## a-SiO₂ with an OH site density of 4.1 sites/nm², reaction O-H* + HfCp(OMe)3 → O-Hf(C5H5)(OMe)2* + MeOH (HfCp(OMe)3 = (cyclopentadienyl)trimethoxohafnium) at a full inhibitor layer of bis(dimethylamino)dimethylsilane (bound by SiMe2(NMe2)2 + H* → SiC4H12N* + C2H7N; 2.1 per nm²), less one molecule per cell,, in-plane cell area 1.45 nm²
r²SCAN+rVV10 results
remark: not checked against measurements; one patch of a glass that a learned potential made; the reference layer relaxed to a lower form; the slab has a lower form
transition-state energy referenced to the reactants at infinite separation: -0.63 eV
transition-state energy relative to the adsorbed state: 0.25 eV
change in transition-state energy due to the inhibitor (inhibited − uninhibited, most favorable site on each): 0.51 eV
reaction energy from the separated reactants to the adsorbed products: -0.94 eV
reaction energy including product desorption, relative to the separated reactants: -0.51 eV